According to PBEsol ΔSCF on r2SCAN+rVV10 geometries, a surface Si atom (bonded to 3 Si, and to C of the adsorbate; 0.4 Å below the adsorbate-free surface's top heavy atom; one of 2 alike) beside intact adsorbed CF2 on Si(100)-p(2×2) (clean, buckled dimers) (surface coverage 0.85 nm⁻²) has a Si 2p3/2 core-electron binding energy (CEBE) from the adsorbate-free substrate's vacuum level on a scale anchored to one measured line of 104.21 eV and a Si 2p3/2 relative binding energy (substrate line set to zero) of -0.13 eV.
According to RPBE, the asymmetric 52.2° Σ75 (3 -4 0)/(2 -11 10) grain boundary of CsCl-type RuAl with interstitial carbon (site no. 40 of 125 in order of increasing energy from a machine-learning potential, 0.75 solutes per nm²) (remark: not checked against measurements; the solute changed the boundary's structure) has an E(segregated) − E(most stable site in bulk RuAl) of -0.18 eV.
According to r²SCAN, interstitial Al (Alᵢ) in Al₃Ti in I4/mmm, tetragonal (tetragonal D0_22-ordered, space group I4/mmm (No. 139)) (remark: this method missed its lab check on diffusion in compounds) has an in-plane migration energy Em (⊥ c) of 1.15 eV, a sum of defect formation energy and basal-plane migration barrier, stoichiometric crystal at 300 °C of 3.40 eV, an Em along c of 1.63 eV and an activation energy for diffusion along c (formation + migration), stoichiometric crystal at 300 °C of 3.89 eV.
According to RPBE//rev-vdW-DF2, vtms adsorbed on Al-terminated θ-CuAl2(001) (vtms: vinyltrimethylsilane, SiC5H12) (remark: the same calculation in rev-vdW-DF2 missed its lab check) has an energy of adsorption (negative = exothermic) of -0.54 eV and a formation energy w.r.t. CH₄(g) + SiH₄(g) + H₂(g) of 3.15 eV.
At the ωB97M-V//ωB97X-D3(BJ) level, the gas-phase dissociation WOF4(NHMe2)⁺ (in loosely held pieces) → WF4(NHMe2)⁺ + O (remark: not checked against measurements) shows an energy change on dissociation at 0 K of 5.13 eV.
According to rev-vdW-DF2//r2SCAN+rVV10, the reaction [C2H3O2]* + Hf(MeCp)2Me2 → Me* + [C2H3O2]Hf(MeCp)2Me (Hf(MeCp)2Me2 = dimethylbis(methylcyclopentadienyl)hafnium) at a full inhibitor layer of acetic acid (bound by AcOH + NH2* → C2H3O2* + NH3; 4.3 per nm²), less one molecule per cell, on amorphous Si₃N₄ film surface with NH₂ and NH site densities of 4.3 and 4.3 nm⁻², respectively (supercell area of 1.16 nm²) (remark: not checked against measurements; from a constrained structure, not a true saddle; its edge-sharing tetrahedra may be unusually reactive; one patch of a glass that a learned potential made; the slab has a lower form) has a transition-state level, with the zero of energy at the separated reactants of 0.86 eV.
According to scalar-relativistic r2SCAN, an isolated He⁰–Cu⁰ atom pair (lowest electronic state found, positive when Cu carries the partial positive charge) has a dipole moment at R = 0.6 Å of -1.38 D, a dipole moment at R = 0.7 Å of -1.71 D, a dipole moment at R = 0.8 Å of -2.00 D, a dipole moment at R = 0.9 Å of -2.21 D, a dipole moment at R = 1 Å of -2.33 D and a dipole moment at R = 1.1 Å of -2.39 D.
According to r²SCAN, the interstitial N₂ molecule in InGaZnO₄ (amorphous, 3 K/ps cooling) (EC − EF = 0 eV, reference: N₂(g)) (remark: a learned potential made the glass; not checked against measurements; without dispersion) has a standard deviation of the defect formation energy over void-adjacent sites (q = 0) of 0.21 eV.
At the r2SCAN+rVV10 level, the reaction H2O(g) + CH3* → OH* + CH4(g) (exchange with a surface group; the molecule's H atom bonds to the surface group's C atom, and the rest of the molecule stays on the surface) at a surface Ga atom on otherwise clean GaN(11-20) (with H bonded to a neighboring N, cell area 1.14 nm²) (remark: the saddle covers only part of the step) shows a Δμ⊥ per cell (TS minus unreacted surface, positive toward vacuum) of 0.14 e Å.
At the B3LYP-D4/C-PCM with 12 explicit outer waters level, [MoO₂(C₆H₅O)(OH)(H₂O)₂] (solvent: water) (octahedral, singlet, ligand bound by 1 phenolic O; ligand, in any protonation state: phenolate) shows a mean bond length from Mo to the ligand's phenolic O of 1.947 Å, a mean bond length ⟨Mo–O_oxo⟩ of 1.721 Å, a Mo–O(H) bond length (avg.) of 1.908 Å, an average Mo–O distance to the coordinated water molecules of 2.300 Å, a number of solute–outer water hydrogen bonds with the solute as donor of 5 and a no. of H-bonds accepted from outer H₂O of 5.
At the r2SCAN+rVV10 level, the reaction Si-N + HF → Si-F + H-N of one molecule with one Si-N bond in amorphous Si2N2O (at one 1.63 Å bond picked for a low transition state, with the attacked Si bonded to 3 N and 1 O, and the leaving N to 2 Si at an angle of 126° to the bond, in the product) (remark: a learned potential made the glass; the molecule splits at another bond first; the attacked bond doesn't fully break) shows a Si–N distance for the scissile bond (attacked to departing atom) of 1.72 Å, a distance from the molecule-derived F to the attacked Si site of 1.76 Å, a distance between the F of the molecule and the transferred H of 3.35 Å and a distance between the leaving N and the transferred H of 1.01 Å.
At the optB88-vdW//rev-vdW-DF2 level, CH₃CH(CH₃)NH₂(ads) on CoSi₂(111) with Si termination (remark: the same calculation in rev-vdW-DF2 missed its lab check) shows an energy of adsorption (negative = exothermic) of -1.26 eV and a formation energy w.r.t. CH₄(g) + NH₃(g) + H₂(g) of 0.82 eV.
At the RPBE + Boltzmann transport level, Ta in Im-3m (remark: the mean free path is too short for Boltzmann transport to be reliable) shows an intrinsic (phonon-limited) resistivity ρ at 295 K of 14.0 micro-ohm cm, an intrinsic (phonon-limited) resistivity ρ at 373 K of 17.8 micro-ohm cm and an intrinsic (phonon-limited) resistivity ρ at 673 K of 32.5 micro-ohm cm.
At the HISS level, an O vacancy near the interface of HfO₂/SiO₂ on the Si(001) substrate (in amorphous SiO₂, 0.1 Å from interface 1 with the upper Si(001) face, site coordinated by 2 Si) (remark: one site in one model; one charge is only metastable; the same calculation in HSE06 missed its lab check) shows a (0/-1) charge transition level above the Si VBM of 3.49 eV, a (0/-2) charge transition level above the Si VBM of 2.69 eV and a (-1/-2) charge transition level above the Si VBM of 1.89 eV.
At the transition-state theory on r2SCAN+rVV10 level, the reaction O-[C3H9Si]* + Hf(MeCp)2Me2 → O-Hf(MeCp)2Me* + [C3H9Si]Me (Hf(MeCp)2Me2 = dimethylbis(methylcyclopentadienyl)hafnium) at a full inhibitor layer of (dimethylamino)trimethylsilane (bound by SiMe3(NMe2) + H* → SiC3H9* + C2H7N; 2.8 per nm²), less one molecule per cell, on non-crystalline SiO₂ with 4.1 surface OH groups per square nanometer (1.45 nm² surface unit cell, gas-phase pressure of 10 Pa) (remark: not checked against measurements; a higher saddle may lie on the way; from a constrained structure, not a true saddle; one patch of a glass that a learned potential made; the slab has a lower form; with estimated vibrations) shows a lg(A/s⁻¹) for the forward reaction of the adsorbed reactant, T = 250 °C of 12.2 and a common logarithm of the forward reaction rate coefficient (per second, from the adsorbed state) at 250 °C of -19.9.
According to BEEF-vdW on rescaled rev-vdW-DF2 geometries, antisite silicon on the cobalt sublattice of CoSi at 0.9 Å depth from the Co/Si-terminated (100) surface (Si moves off-site on relaxation) (remark: the same calculation in rev-vdW-DF2 missed its lab check on pure metals; the clean slab may be magnetic) has an energy to replace one cobalt atom with silicon, using solid silicon and ferromagnetic solid cobalt as reservoirs of 1.09 eV.